surface reaction Al(C₂H₅)Cl₂* → Al(C₂H₅)Cl* + Cl* over η2-CuAl(001) (Al/Cu termination, b < c < a setting) / rev-vdW-DF2 / r(Al···Cl) of the scissile bond in the transition structure 3.43 angstrom / TS imaginary mode frequency with a frozen slab (absolute value) 78 cm-1 / q_ads(TS), net Bader charge -1.33 e / zero-point vibrational energy correction to the forward reaction barrier -0.02 eV
amorphous mixed oxide of indium, gallium and zinc in the atomic proportions 5:1:6, In atom (bonded to 5 O; 3.86 Å from the defect) at an O vacancy (charge +2; the missing O was bonded to 3 In and 1 Ga; nearest metals In at 2.4 Å, In at 2.5 Å, Ga at 2.6 Å, In at 2.8 Å and Zn at 3.4 Å) / LAK on r2SCAN geometries (remark: such values missed their lab check, which had only other elements; a learned potential made the glass; the sign means little, as η is near 1) / QCC C_Q for In-115 -247 MHz